Simulation summary

compound  system  method  remark  0 K dissociation energy [eV]
gas-phase dissociation Cr(acac)⁺ → Cr + acac⁺ (rearranged)  acac: acetylacetonato  ωB97M-V//ωB97X-D3(BJ)  not checked against measurements  6.21
gas-phase unimolecular decomposition of the SiH(NCO) cation to Si(NCO) + H⁺  -  ωB97M-V//ωB97X-D3(BJ)  not checked against measurements  7.79
gas-phase dissociation TiF4(OMe2)⁻ → TiF4⁻ + Me2O  -  ωB97M-V//ωB97X-D3(BJ)  not checked against measurements  0.25
the gas-phase dissociation SiHCl2⁺ → SiHCl⁺ + Cl  -  ωB97M-V//ωB97X-D3(BJ)  not checked against measurements  4.69